Calculated properties

| Formula | System | Functional | Remark | Initial-state In 1s core-level shift (CLS) from the mean In binding energy in the defect-free film [eV] | Defect-induced initial-state shift in the In 1s binding energy of the same atom [eV] |
|---|---|---|---|---|---|
| amorphous InGaZnO4 of low density (5.53 g/cm³) | In atom (with a share of the trapped electrons; neighbours O at 2.08, 2.16, 2.38 and 2.40 Å; nearest metal Ga at 2.76 Å; 1.81 Å from the defect) at an O vacancy (charge 0; the missing O was bonded to 2 In and 2 Ga; nearest metals Ga at 1.7 Å, In at 1.8 Å, In at 2.4 Å, Ga at 2.5 Å and In at 3.3 Å) | r2SCAN | not checked against measurements; a learned potential made the glass; with the core hole its sign may differ | 0.25 | -0.17 |